GGA-PBE predicts that tetragonal LuPtSn2 in P4/mmm, No. 123 has an average DOS within approximately ±0.2 eV of the Fermi level of 0.465 states/eV per atom and a mean Fermi velocity ⟨vF⟩ of 6.972 10⁵ m/s.

GGA-PBEsol gives LiInSn in P63/mmc (remark: doubtful) an average DOS within approximately ±0.2 eV of the Fermi level of 0.329 states/eV per atom.

r²SCAN gives tetragonal BaSn2PAs in P4mm, No. 99 (lattice parameters set to BaZn2PAs values) an average DOS within approximately ±0.2 eV of the Fermi level of 0.755 states/eV per atom.

GGA-PBE predicts that CrFeB8 in P2/m (+3% uniaxial strain along [100], other dimensions held) has an average DOS within approximately ±0.2 eV of the Fermi level of 0.226 states/eV per atom.

GGA-PBEsol gives tetragonal NiCu5 in P4/mmm, No. 123 (-0.5% uniaxial strain parallel to [100]) an average DOS within approximately ±0.2 eV of the Fermi level of 0.463 states/eV per atom, an E(ε) − E(0) of 0.154 meV per atom and a uniaxial stress (tension positive) of -0.870 GPa.

SCAN predicts that orthorhombic FeCoPtNi in Pmmm, No. 47 (sheared by +5.4% between the [001] and [010] axes) has an average DOS within approximately ±0.2 eV of the Fermi level of 0.400 states/eV per atom, a mean Fermi velocity ⟨vF⟩ of 5.459 10⁵ m/s, a spin polarization ratio near the Fermi energy of -29.35 % and a maximum local spin moment of 3.159 Bohr magnetons.

GGA-PBEsol predicts that orthorhombic ZrNiSi2 in Pmn2_1, No. 31 (-1.5% biaxial strain parallel to (100)) has an average DOS within approximately ±0.2 eV of the Fermi level of 0.279 states/eV per atom, an E(ε) − E(0) of 5.146 meV per atom and a mean in-plane stress σ∥ (positive = tensile) of -4.062 GPa.

MS2 predicts that alpha-Sn in Fd-3m, No. 227 has an average DOS within approximately ±0.2 eV of the Fermi level of 0.040 states/eV per atom.

GGA-PBEsol predicts that hexagonal LaRu3Si2 in P6/mmm, No. 191 (+3% uniaxial strain parallel to [0001]) has an average DOS within approximately ±0.2 eV of the Fermi level of 0.950 states/eV per atom.

GGA-PBE predicts that rhombohedral Ta2Nb3N5 in R-3m, No. 166 has an average DOS within approximately ±0.2 eV of the Fermi level of 0.459 states/eV per atom.

DFT-LDA predicts that trigonal Pb3C2Ge in P3m1, No. 156 has an average DOS within approximately ±0.2 eV of the Fermi level of 0.219 states/eV per atom.

AM05 predicts that hexagonal BaPt5 in P6/mmm, No. 191 (+1% biaxial strain parallel to (11-20)) has an average DOS within approximately ±0.2 eV of the Fermi level of 0.643 states/eV per atom.

GGA-PBE gives monoclinic MnFe2CoPt2 in P2/m, No. 10 (remark: doubtful) an average DOS within approximately ±0.2 eV of the Fermi level of 0.897 states/eV per atom and a maximum local spin moment of 3.471 Bohr magnetons.

GGA-PBEsol gives tetragonal BaCaVO4 in I4mm, No. 107 (remark: doubtful: the k-mesh, or the interpolation on it, may be too coarse) an average DOS within approximately ±0.2 eV of the Fermi level of 0.364 states/eV per atom.

optB88-vdW gives 3R-NbSe2 in R3m, No. 160 (-3% biaxial strain parallel to (0001)) an average DOS within approximately ±0.2 eV of the Fermi level of 0.901 states/eV per atom, a mean Fermi velocity ⟨vF⟩ of 2.417 10⁵ m/s, an E(ε) − E(0) of 23.56 meV per atom and a mean in-plane stress σ∥ (positive = tensile) of -5.794 GPa.

optB88-vdW gives hexagonal SbTaBi2Cl2 in P-6m2, No. 187 an average DOS within approximately ±0.2 eV of the Fermi level of 0.456 states/eV per atom.

GGA-PBE predicts that tetragonal CuO2 in P4_2/mnm, No. 136 has an average DOS within approximately ±0.2 eV of the Fermi level of 1.009 states/eV per atom and a ΔE relative to Cmcm of -46.54 meV per atom.

LAK gives orthorhombic LiYInP2 in Pmmm, No. 47 (lattice parameters set to LiYAgP2 values) (remark: doubtful: the k-mesh, or the interpolation on it, may be too coarse) an average DOS within approximately ±0.2 eV of the Fermi level of 0.308 states/eV per atom.

GGA-PBEsol gives rhombohedral BVSi2 in R3m, No. 160 (under an applied pressure of 8 GPa) an average DOS within approximately ±0.2 eV of the Fermi level of 0.446 states/eV per atom and a mean Fermi velocity ⟨vF⟩ of 4.689 10⁵ m/s.

rev-vdW-DF2 predicts that WReSTe3 in P3m1 has an average DOS within approximately ±0.2 eV of the Fermi level of 0.549 states/eV per atom.

WC predicts that cubic NaNdZr2O6 in Fm-3m, No. 225 has an average DOS within approximately ±0.2 eV of the Fermi level of 1.770 states/eV per atom, a spin polarization ratio near the Fermi energy of 99.40 % and a maximum local spin moment of 3.156 Bohr magnetons.

rev-vdW-DF2 gives α-MnS in Fm-3m (-2.4% biaxial strain in the (001) plane) (remark: not the ground state) an average DOS within approximately ±0.2 eV of the Fermi level of 0.661 states/eV per atom, a mean Fermi velocity ⟨vF⟩ of 5.481 10⁵ m/s, a spin polarization ratio near the Fermi energy of -22.93 %, a maximum local spin moment of 3.801 Bohr magnetons, an E(ε) − E(0) of 10.89 meV per atom and a mean in-plane stress σ∥ (positive = tensile) of -4.413 GPa. As measured, unstrained MnS (α, Fm-3m) has an ordered moment of 5 μB (for Mn, low temperature, neutron diffraction).

r²SCAN gives hexagonal Al4PNS3 in P-6m2, No. 187 (remark: doubtful) an average DOS within approximately ±0.2 eV of the Fermi level of 0.146 states/eV per atom.

GGA-PBEsol predicts that orthorhombic Fe4PtPdNi2 in Pmm2, No. 25 has an average DOS within approximately ±0.2 eV of the Fermi level of 0.768 states/eV per atom, a spin polarization ratio near the Fermi energy of -47.72 % and a maximum local spin moment of 2.819 Bohr magnetons.